Computed values

PbCa(110) slab [P4/mmm], 12.6 Å thick
functional: hybrid DFT (HSE06)
remark: doubtful: it includes the strain energy of another functional's geometry
surface energy per unit area: 0.5 J/m2

Bi2U(100) slab [P4/nmm], 4.4 Å thick
functional: DFT (LDA)
remark: not the ground state
mean density of states in a window of roughly ±0.2 eV centred on E_F: 3.757 states/eV per atom
spin polarisation in the vicinity of the Fermi level: 91.02 %
largest local magnetic moment (spin contribution): 1.991 μB

HfZrCoAs, (100) film, about 10 Å thick (on the ordered crystal's own axes), with P for the outermost As
functional: DFT-PBEsol
electron work function: 4.0 eV

Ga5InS6 [P3m1], In-site Zn, 1 out of 4
functional: r2SCAN+D3(BJ)
largest local magnetic moment (spin contribution): 0.086 μB

AlTi4C2S [P-6m2], neutral Al vacancy defect, 32-site supercell, all Δμ = 0 relative to the elemental phases
functional: DFT-PBEsol
ΔE_f: 3.0 eV

ordered In0.25Al0.75As0.75Sb0.25 [Amm2]
functional: rSCAN
computed largest energy gap near the Fermi level: 0.931 eV
computed occupied-unoccupied gap: 0.931 eV

Cu4Pd3 [R-3], Cu-site Ag (next to 8 Cu), 1 out of 16
functional: hybrid DFT (HSE06)
remark: doubtful
mean density of states in a window of roughly ±0.4 eV centred on E_F: 0.178 states/eV per atom

BiSc5 [Cmmm]
functional: MACE-MPA-0 (machine-learned potential)
V/N: 24 A^3/atom

Cu7Ag2(11-20) slab [R-3], 9.1 Å thick
functional: DFT (r2SCAN)
mean nearest-neighbour distance: 2.490 Å
vertical distance between the film's topmost and bottommost nuclei: 7.755 Å
minimum interatomic distance: 2.412 Å

ordered In0.2Ga0.2Al0.6Sb(010) slab [Cm], 8.8 Å thick
functional: PET-OMat-S+D3(BJ) (machine-learned potential)
surface energy per unit area: 0.7 J/m2

PdRb2Cl3I(110) slab [Amm2], 8.2 Å thick
functional: r2SCAN+rVV10
computed E_g^dir: 1.440 eV

Ni5Al3 [Cmmm], Zn substituting for Ni (next to 4 Al and 8 Ni), 1 in 20
functional: r2SCAN+rVV10
energy of substitution: 0.3 eV

RbSb2Se4 [P-1]
functional: hybrid DFT (HSE06)
computed electronic band gap: 1.8 eV

YFBr2 [P63/mmc], atomically thin sheet, layer count 2
functional: HSE06+D3
valence band maximum below the vacuum level: 8.3 eV

AlMnNb6 [Pm-3], Mn-site Cr, 1 out of 4
functional: DFT (LDA)
remark: doubtful: it includes the strain energy of another functional's geometry
energy of substitution: 0.4 eV

CuAsTe3(110) slab [Cmc21], 12.4 Å thick
functional: DFT (LDA)
remark: doubtful: the gap is so narrow that the bands may be crossed or inverted
computed electronic band gap: 0.1 eV